{"compound": "calcium and tungsten co-doped tetragonal-phase Hf0.5Zr0.5O2 (P42/nmc), at 3.12% and 3.12% of cation sites, respectively", "system": "0 GPa, Hf15Zr15CaWO64 quasirandom supercell, single configuration", "method": "PBEsol", "remark": "the same calculation in r2SCAN+rVV10 missed its lab check", "energy difference from the polar Pca2_1 phase, E − E(Pca2_1) [meV per formula unit]": 33.7}
{"compound": "P42/nmc-phase ZrO2 whose cation sites are 6.25% Ho and whose O sites are 1.56% vacant, the vacancies compensating the dopant", "system": "0 GPa, Zr30Ho2O63 quasirandom supercell, single configuration", "method": "r²SCAN+rVV10", "remark": "this method missed its lab check", "energy difference from the polar Pca2_1 phase, E − E(Pca2_1) [meV per formula unit]": -2.8}